DFT results

a SrMg2Pt(11-20) slab [R3m, No. 160] (t_film = 13.8 Å) was studied in DFT-PBEsol, where its surface formation energy equals 0.77 J/m2.
a L12 TiIr3(111) slab (t_film = 4.4 Å) was studied in optB88-vdW, where its surface formation energy equals 2.62 J/m2.
a WAl(101) slab [P4/nmm, No. 129] (t_film = 11.3 Å) was studied in DFT-HSE06 (remark: doubtful: it includes the strain energy of another functional's geometry), where its surface formation energy equals 2.97 J/m2.
Within DFT (LDA), a TaPd2Cu(100) slab [I4/mmm, No. 139] (t_film = 7.7 Å) (remark: doubtful: it includes the strain energy of another functional's geometry) is found to have a surface formation energy of 2.59 J/m2.
a Ga2Al3(10-11) slab [R-3m, No. 166] (t_film = 10.0 Å) was studied in DFT-PBEsol, where its surface formation energy equals 0.85 J/m2.
Within PET-MAD-S 1.6 (machine-learned potential), a Ca3La2(11-20) slab [R-3m, No. 166] (t_film = 7.5 Å) is found to have a surface formation energy of 0.68 J/m2.
The (100) surface of LaNbMnGe2 [I-4m2] (8.1 Å film) was studied in DFT-PBEsol, where its surface formation energy equals 1.76 J/m2.
an Y6NiBr10(001) slab [P-1, No. 2] (t_film = 8.3 Å) was studied in HISS (remark: doubtful: it includes the strain energy of another functional's geometry), where its surface formation energy equals 0.09 J/m2.
Within WC, the (100) surface of La3Cu [Imm2] (9.0 Å film) (remark: doubtful: it includes the strain energy of another functional's geometry) is found to have a surface formation energy of 1.13 J/m2.
The (110) surface of Sr2Rh [Fm-3m] (10.2 Å film) was studied in DFT-r2SCAN, where its surface formation energy equals 0.61 J/m2.
Within DFT (LDA), the (010) surface of Y2CuAl3 [Cm] (11.1 Å film) (remark: doubtful: it includes the strain energy of another functional's geometry) is found to have a surface formation energy of 1.52 J/m2.
Within BLYP, a Mg8Pt2Bi3(110) slab [Cmmm, No. 65] (t_film = 15.3 Å) (remark: doubtful: it includes the strain energy of another functional's geometry) is found to have a surface formation energy of 0.47 J/m2.